Ni in an interstitial position (Ni_i) in TiSi2 [Cmcm] was studied in r2SCAN, where its Ni Bader charge equals -1.84 e, its μ(Ni) equals 0 Bohr magnetons, its defect relaxation volume equals 13.8 Å^3 and its shortest Ni-Si interatomic distance equals 2.12 Å.
Ni on the Mo site (NiMo) in MoC [P-6m2] was studied in r2SCAN, where its Ni Bader charge equals 0.46 e, its μ(Ni) equals 0 Bohr magnetons, its defect relaxation volume equals -2.4 Å^3, its shortest Ni-C interatomic distance equals 2.23 Å and its shortest Ni-Mo interatomic distance equals 2.77 Å.
an added Ni atom in a-Ni55W45 (optimized from starting points in the largest free-volume pockets, avg. over sites) was studied in r2SCAN (remark: a learned potential made the glass), where its Bader charge of Ni at its equilibrium site equals -0.36 e, its atomic volume of Ni at its relaxed site from Bader analysis equals 11.4 Å^3, its Ni magmom, relaxed site equals 0 Bohr magnetons and its dNN of Ni at its relaxed site equals 2.33 Å.
Within r2SCAN, an interstitial Ni in fluorinated silica glass (SiOF) containing 7% F (charge state +1, averaged over cells) (remark: the glass is a bond-switching model) is found to have a Ni Bader charge, initial configuration of migration of 0.76 e, a total magnetic moment in the initial state of migration of 1 Bohr magnetons, a first-neighbor distance of Ni at the starting point of the migration path of 1.99 Å and a lattice strain energy of the amorphous network before the migration jump of 0.58 eV.
Within r2SCAN, an added Ni atom in a-La2O3 (q = +1, average of the lowest-energy sites of the cells) (remark: a learned potential made the glass) is found to have a q_Bader(Ni) of 0.56 e and a total magnetisation of 1 Bohr magnetons.